First-principles data

Within the Bethe-Salpeter equation (on r2SCAN's bands, from HSE06's gap), strontium lutetium rhenium hydride (SrLuReH6) (No. 216) (gap: HSE06) is found to have an optical gap (first bright exciton, based on the HSE06 fundamental gap) of 2.77 eV.
Within the Bethe-Salpeter equation (on r2SCAN's bands, from HSE06's gap), WSBr4 (I4) (gap: HSE06) is found to have an optical gap (first bright exciton, based on the HSE06 fundamental gap) of 1.67 eV.